Simulation summary

HfSi2, (110) thin film, t ≈ 11 Å, outermost Hf atoms replaced with Nb
functional: GGA-PBE
density of states within about 0.2 eV of the Fermi level: 0.452 states/eV per atom

LaAlTe3 (I-4m2), (100) surface, 4.4 Å film
functional: PBE+D3(BJ)
remark: doubtful: it includes the strain energy of another functional's geometry
surface energy: 0.44 J/m2

PbCdSe2 (R-3m, no. 166), Bi_Pb, on 1 of 7 sublattice sites
functional: GGA-PBEsol
remark: doubtful
substitution energy: 0.74 eV

SiC (P63/mmc, no. 194), (11-20) facet, film thickness 8.6 Å
functional: GGA-PBEsol
surface energy: 2.88 J/m2
measured: SiC (phase not stated): mean surface energy = 2.8 J/m² (ceramic)

2H-WSSe (P63mc), sheet, 1 layer
functional: rev-vdW-DF2
remark: doubtful
electron affinity: 3.51 eV

ZrTiO4 (I41/a)
functional: GGA-PBE
volume: 11.1 Å³/atom

tetragonal HfO2, neutral V_Hf, +1% biaxial strain in the (001) plane, 24-atom supercell
functional: GGA-PBE
remark: doubtful
largest spin moment on one atom: 0.629 μB

MgHfO3 (R3c)
functional: GGA-PBE
highest zone-centre vibration of the computed cell: 742.8 cm⁻¹

Bi2Te2Se (R3m), sheet, 2 layers
functional: RPBE+D3
remark: doubtful
electron affinity: 4.22 eV

α-CdSO4 (Pmn21), (100) surface, 13.0 Å film
functional: HSE06@PBE
calculated band gap: 4.90 eV

FePd2Pt (Fmmm, no. 69)
functional: SevenNet-l3i5 (machine-learned potential)
volume: 14.6 Å³/atom

TaVN2 (P-6, no. 174)
functional: GGA-PBE
formation energy: -1.05 eV/atom

alpha-HGaO2 (Pnma, no. 62), (010) facet, film thickness 6.0 Å
functional: revTPSS
remark: doubtful: it includes the strain energy of another functional's geometry
surface energy: 1.11 J/m2

WNb, (100) thin film, t ≈ 10 Å, outermost Nb atoms replaced with Ni
functional: GGA-PBE
work function: 3.83 eV

Lu (P63/mmc), (0001) surface, 21.9 Å film
functional: PBE+D3(BJ)
work function: 3.42 eV
measured: Lu (P63/mmc): work function = 3.14 eV (thermionic)

half-Heusler ZrPdSn, (110) facet, film thickness 6.7 Å
functional: vdW-DF-cx
calculated band gap: 0.00 eV